Nb4FeRu5 (C2/m) / r²SCAN / volume scaling exponent of the magnetic moment: 2.39 / K: 235 GPa
Nb2Mn3Fe (P63/mmc, hexagonal) / r²SCAN / volume scaling exponent of the magnetic moment: 2.31 / K: 139 GPa
Gd2Ti4O11 (C2/c, monoclinic) / r²SCAN / volume scaling exponent of the magnetic moment: 0.02 / K: 148 GPa
Co2NiPt9 (P4/mmm, tetragonal) / r²SCAN / volume scaling exponent of the magnetic moment: 0.76 / K: 245 GPa
NiPt4Ag (P4/mmm, tetragonal) / r²SCAN / volume scaling exponent of the magnetic moment: 0.37 / K: 217 GPa
Ti2TaPtN (P4/mmm) / r²SCAN / volume scaling exponent of the magnetic moment: 2.62 / K: 234 GPa
Sr2ScZrO6 (P21/c) / r²SCAN / volume scaling exponent of the magnetic moment: 0.36 / K: 140 GPa
CeAuPb (P63/mmc, hexagonal) / r²SCAN / volume scaling exponent of the magnetic moment: -0.46 / K: 55.0 GPa
MoFe4Pt (F-43m) / r²SCAN / volume scaling exponent of the magnetic moment: 1.12 / K: 193 GPa
MnPd2Zn (Pmmm) / r²SCAN / volume scaling exponent of the magnetic moment: 0.35 / K: 149 GPa
NbMnGa (Imma, orthorhombic) / r²SCAN / volume scaling exponent of the magnetic moment: 1.12 / K: 142 GPa
Ti6PtIn (Pm-3, cubic) / r²SCAN / volume scaling exponent of the magnetic moment: 6.80 / K: 130 GPa